SevenNet-0 (machine-learned potential) gives HfTiTa2Si8 (P2, #3) a formation energy of -0.52 eV atom⁻¹. MS2 gives CoVO4 (Cmmm, #65) ((100) biaxial strain, ε = -1%) a DOS near EF (about ±0.2 eV) of 0.282 states/eV per atom. HSE06 predicts that W6Si3C2N (P2, #3) ((001) biaxial strain, ε = +0.5%) has a DOS near EF (about ±0.4 eV) of 0.335 states/eV per atom, an elastic strain energy of 0.904 meV/atom and an average of the two in-plane principal stresses (tension taken as positive) of 2.304 GPa. MACE-MPA-0 (machine-learned potential) gives FeMn6Pd (Pmm2) a lowest optical-branch frequency at the BZ center (negative for an imaginary mode) of 72.57 cm⁻¹. r²SCAN gives HfTa2WO10 (P4, #75) (10 GPa) a threshold energy for strong absorption (10 per micrometer) of 4.092 eV, a reflectance at 589 nm of 16.16 %, an optical constant n at 589 nm of 2.344, a 589 nm extinction coefficient of 0.000 and an optical constant n at 193 nm of 2.590. HSE06+D3(BJ) predicts that AsP3 (R3m, #160) has a DOS near EF (about ±0.2 eV) of 0.132 states/eV per atom. rVV10 predicts that C20H14N2S6 (P21/c, #14) (3 GPa) (remark: doubtful: the cell isn't fully relaxed; without LO-TO splitting) has a maximum zone-center phonon frequency (no LO-TO splitting) of 3130 cm⁻¹. r2SCAN+rVV10 predicts that IrPt2PdSi4 (Pm, #6) (uniaxial strain ε = -0.8% along [001]) has a DOS near EF (about ±0.2 eV) of 0.217 states/eV per atom. GGA-PBEsol predicts that MgSc2S4 (Fd-3m) (+3% uniaxial strain along [001], other dimensions held) has a static dielectric constant ε0 of 16.4. HSE06 gives CsAgAu2Se2 (C2/m) (+0.8% biaxial strain in the (001) plane) a largest Ag–ligand distance in the first coordination shell of 2.526 angstrom and an out-of-plane strain normal to (001) of -1.470 %. PBEsol+DMFT gives Hf4Ru3Co (Pmmm, #47) a largest lasting magnetic moment of any d shell in the paramagnetic regime of 0.574 μB, a highest instantaneous on-site magnetic moment of the d electrons of 1.511 μB and a quasiparticle mass enhancement factor m*/mb of 1.521. PET-OMAD-S (machine-learned potential) gives Pb4SnS3Se2 (I4/mmm, #139) (4 GPa) a V/N of 24.7 Å³ per atom. r²SCAN gives AlGaS2Te (P43, #78) (remark: doubtful) an average electron effective mass of 0.54 mₑ. HSE06 predicts that Y2MnZrS6 (R3, #146) ((10-10) biaxial strain, ε = -0.8%) has a calculated band-gap energy of 2.55 eV. GW (G0W0 from r2SCAN) gives Ba2Cu2Cr2TeS5 (Pm, #6) a calculated band-gap energy of 1.13 eV. HSE06 predicts that SrPbZrVO6 (F-43m, #216) has a net spin moment of 0.10 μ_B/atom. GGA-PBEsol predicts that RbInP (C2/m) (remark: doubtful) has an average electron effective mass of 0.21 mₑ. HSE06 predicts that Rb3FeO4 (I4/mmm, #139) (with the lattice vectors of K3FeO4) (remark: doubtful: two programs disagree under PBEsol) has a net spin moment of 0.62 μ_B/atom. GGA-PBEsol gives ScAuSn (P-6m2) an aggregate compressional wave velocity VP of 4.048 km s⁻¹, a polycrystalline transverse sound velocity of 2.114 km s⁻¹ and an elastic-constant Debye temperature TD of 258.8 K. r²SCAN predicts that Sc5IrGa2 (I4/mmm, #139) (with the lattice vectors of Ti5IrGa2) has an elastic stiffness coefficient c33 of 189.1 GPa, an elastic stiffness coefficient c44 of 94.26 GPa, a νH of 0.401, an aggregate compressional wave velocity VP of 5.726 km s⁻¹, a polycrystalline transverse sound velocity of 2.326 km s⁻¹ and an elastic-constant Debye temperature TD of 314.7 K. LDA predicts that Mn3Ga (Fm-3m) (remark: not the ground state; doubtful: it includes the strain energy of another functional's geometry) has a formation energy of 0.53 eV atom⁻¹. M05-2X predicts that CaZrO3 (Amm2) has a threshold energy for strong absorption (10 per micrometer) of 9.131 eV, a reflectance at 589 nm of 8.201 %, an optical constant n at 589 nm of 1.803, a 589 nm extinction coefficient of 0.000, an optical constant n at 193 nm of 1.988 and a 193 nm extinction coefficient of 0.000. In the lab, CaZrO3 (orthorhombic perovskite, Pnma) shows a refractive index of 2.05 (at 589 nm, least principal value). PET-OMat-S (machine-learned potential) gives CaBiSeS (R3m, #160) a V/N of 26.8 Å³ per atom. GGA-PBEsol predicts that SrMgAg2Au3 (C2, #5) has an incompressibility of 89 GPa. MACE-MPA-0 (machine-learned potential) gives Sc3Ge4 (Cmcm, #63) a lowest optical-branch frequency at the BZ center (negative for an imaginary mode) of 57.49 cm⁻¹. PET-OMat-S (machine-learned potential) predicts that CsMnRuO6 (P-31m, #162) (remark: without LO-TO splitting) has a maximum zone-center phonon frequency (no LO-TO splitting) of 658 cm⁻¹. AM05 predicts that TiCrSb (Pnma, #62) has a DOS near EF (about ±0.4 eV) of 0.897 states/eV per atom and a largest local spin magnetic moment μ_spin of 1.677 μB. r2SCAN+SOC gives Pd5Cu4 (I4/mmm, #139) (remark: doubtful: it includes the strain energy of another functional's geometry) a formation energy of -0.09 eV atom⁻¹. BLYP predicts that L12 Ni3Pt (Pm-3m) has a DOS near EF (about ±0.2 eV) of 1.575 states/eV per atom, a spin polarization near the Fermi level of -66.92 % and a largest local spin magnetic moment μ_spin of 0.659 μB. HSE06+D3 predicts that carbon bisulfide (Pbcn, #60) (0.5 GPa) has a V/N of 27.2 Å³ per atom. GGA-PBEsol predicts that ZnIn3AsSe4 (P1, #1) (39% unlike-species pairs, P1 ordering) has a calculated band-gap energy of 0.58 eV. rev-vdW-DF2 predicts that PdCrSe4 (P2/m, #10) (FM ordering) has a unit-cell parameter a of 5.242 angstrom, a b lattice parameter of 3.669 angstrom, a cell parameter along the c axis of 6.274 angstrom, a mass density of 6.527 g cm⁻³, an average nearest-neighbor distance ⟨dNN⟩ of 2.493 angstrom and an angle between the a and c axes of the conventional cell of 90.18 deg.